First-principles data

1. triclinic AlZr$_{2}$Se$_{6}$ (P1, #1): r2SCAN+rVV10 enthalpy of formation -1.28 eV/atom
2. tetragonal CuBO$_{2}$ (I-4, #82): r2SCAN cell volume per atom 12.4 Å³/atom
3. monoclinic AcSbS$_{3}$ (P2$_{1}$, #4), spin polarization neglected: r2SCAN+rVV10 cell volume per atom 25.9 Å³/atom
4. Li3Te2 (P-3m1): r2SCAN enthalpy of formation -1.05 eV/atom
5. SrV3In5 (P-1): r2SCAN site magnetic moment (max.) 1.19 μB, saturation magnetic polarisation J$_{s}$ 0.00 T, spin polarization ratio at the Fermi energy (absolute value) 0.00 %
6. cubic TaNiSn (F-43m, #216), (311)-oriented surface, spin polarization neglected: r2SCAN (remark: perhaps lowered by a distortion) surface energy per unit area 1.65 J/m^2
7. monoclinic Ge$_{2}$TeS$_{6}$ (C2, #5): r2SCAN+rVV10 enthalpy of formation -0.23 eV/atom
8. Fe2AgGe (P-3): r2SCAN cell volume per atom 14.5 Å³/atom
9. monoclinic Co$_{3}$Si$_{5}$ (C2/m, #12): r2SCAN enthalpy of formation -0.40 eV/atom
10. monoclinic VSb$_{3}$S$_{6}$ (C2/m, #12): r2SCAN+rVV10 cell volume per atom 23.0 Å³/atom
11. orthorhombic Mn$_{4}$Si$_{3}$ (I222, #23): r2SCAN theoretical density 5.61 g/cc, energy above the convex hull of competing phases 81 meV atom⁻¹, atomisation energy per atom 4.12 eV/atom, DOS at E$_{F}$ 0.48 per eV per atom
12. BaSe2S (Cmm2), (221) surface: r2SCAN+rVV10 surface energy per unit area 0.56 J/m^2
13. β-Sn: the RPA on formation and cohesion (on r2SCAN's orbitals) (remark: from white Sn) RPA energy of formation ΔE$_{f}$ 0.01 eV/atom; vs observed: Sn (gray, Fd-3m): formation enthalpy -2.1 kJ/mol (298 K, relative to white Sn)
14. orthorhombic Tc$_{2}$ZnSi$_{3}$ (Amm2, #38): HSE06 calculated band gap 0.80 eV
15. monoclinic Nb$_{2}$VS$_{9}$ (P2$_{1}$/m, #11), (001)-oriented surface: r2SCAN+D4 surface energy per unit area 0.14 J/m^2
16. Ca3La2N4 (Cmc21): r2SCAN cell volume per atom 17.8 Å³/atom
17. Co5TeO7 (P21): r2SCAN+U+rVV10 site magnetic moment (max.) 2.45 μB, saturation magnetic polarisation J$_{s}$ 0.00 T, ferromagnetic stabilization energy relative to the lowest competing magnetic order -80 meV per magnetic atom
18. monoclinic CeAgCl$_{6}$ (P2$_{1}$/c, #14): r2SCAN+U site magnetic moment (max.) 0.37 μB, saturation magnetic polarisation J$_{s}$ 0.00 T, ferromagnetic stabilization energy relative to the lowest competing magnetic order -2 meV per magnetic atom
19. triclinic FeSnSe$_{2}$O$_{6}$ (P-1, #2): r2SCAN+U+rVV10 theoretical density 4.98 g/cc, energy above the convex hull of competing phases 67 meV atom⁻¹
20. Zr3Pt4Sb4 (Cm): r2SCAN theoretical density 10.04 g/cc, energy above the convex hull of competing phases 7 meV atom⁻¹, atomisation energy per atom 5.54 eV/atom
21. monoclinic ScHf$_{5}$Nb$_{2}$Mn$_{11}$ (Pm, #6): r2SCAN calculated band gap 0.00 eV
22. monoclinic Gd$_{2}$SnO$_{5}$ (Cm, #8): r2SCAN+rVV10 cell volume per atom 13.9 Å³/atom
23. trigonal Li$_{2}$Sc$_{4}$HfV$_{2}$N$_{8}$ (P3m1, #156), (0001)-oriented surface: r2SCAN surface energy per unit area 0.44 J/m^2
24. tetragonal CaRu$_{2}$As$_{2}$ (I4/mmm, #139): r2SCAN rigidity modulus 59 GPa, Young's modulus of elasticity 148 GPa
25. marcasite-type NiSe$_{2}$ (Pnnm, #58): r2SCAN+rVV10 theoretical density 6.54 g/cc, atomisation energy per atom 3.78 eV/atom; vs observed: density 6.73 g/cm³ (marcasite, from X-ray cell)
26. In3N (P-4m2): r2SCAN calculated band gap 0.00 eV
27. Fe11O12 (P-1): r2SCAN+U compression modulus 172 GPa
28. orthorhombic Sc$_{3}$Ga$_{2}$ (Immm, #71): r2SCAN rigidity modulus 42 GPa, Young's modulus of elasticity 106 GPa
29. rhombohedral ScTiFeCo$_{3}$GaAl (R3m, #160), (01-15)-oriented surface: r2SCAN surface energy per unit area 2.17 J/m^2
30. monoclinic CaMnHf$_{2}$Se$_{6}$ (P2/m, #10): r2SCAN theoretical density 6.08 g/cc, energy above the convex hull of competing phases 54 meV atom⁻¹, atomisation energy per atom 4.85 eV/atom
31. rhombohedral AlP$_{3}$O$_{6}$F$_{6}$ (R-3c, #167): HSE06 calculated band gap 7.93 eV
32. monoclinic SrCuZnF$_{7}$ (P2$_{1}$/c, #14): r2SCAN cell volume per atom 12.2 Å³/atom